First-principles data

Q: What does DFT-r2SCAN give for La<sub>2</sub>Cu<sub>4</sub>AlGe<sub>3</sub> [P-4m2, tetragonal]?
A: The C<sub>11</sub> is 179 GPa, the C<sub>12</sub> is 44.3 GPa, the C<sub>13</sub> is 77.5 GPa, the C<sub>33</sub> is 146 GPa, the C<sub>44</sub> is 72.7 GPa and the C<sub>66</sub> is 53.7 GPa.

Task: estimate the DFT-r2SCAN result for Pt2AuIn2 [Immm].
Answer: C<sub>abs</sub>/V of a small sphere in water (400–700 nm) 19 μm²/μm³ and C<sub>abs</sub>/V of a small sphere in water (700–1350 nm) 5.7 μm²/μm³